- ZB InP, Si_In-P_In, charge +1: r2SCAN meta-GGA Bader charge of P (one atom 4.4 Å from the defect's centre) -1.04 e, Bader charge of In (one atom 4.6 Å from the defect's centre) 0.82 e, Bader charge of In (mean over 2 atoms 5.4 Å from the defect's centre) 0.82 e, Bader charge of In (mean over 2 atoms 5.5 Å from the defect's centre) 0.83 e
- zinc-blende GaP, V_Ga-Mg_Ga, charge -2, atom: P with 2 Ga at 2.40 to 2.41 Å, 1 P at 2.42 Å and 1 Mg at 2.69 Å, 1.8 Å from the defect: r2SCAN meta-GGA Bader charge of P (ground state) -0.69 e, change in the Bader charge of P (from the perfect crystal) 0.11 e